First-principles data

rev-vdW-DF2 run on Pb3SeTe2 [P-6m2, no. 187] finished: formation energy = -0.5 eV/atom
PBE run on NiRb2O2 [I4/mmm, no. 139] finished: magnetic moment = 0.4 μB/atom
PBE run on Ba2ZrTiO6 [Amm2] finished: electron effective mass = 0.73 m_e
LDA run on SnPbO3 [Amm2], -1.2% biaxial strain in the (001) plane finished: longest distance from O to its first shell of neighbours = 2.081 Å, strain normal to the (001) plane = 1.001 %